compound; functional; remark; segregation energy of the defect from the IrAl lattice interior (negative = trapped at the boundary) [eV]
migration of the complex of substitutional P and a vacancy on Al sites along the Σ3 (111) symmetric tilt grain boundary about [1-10] in CsCl-structured IrAl; r2SCAN meta-GGA; not checked against measurements; -0.64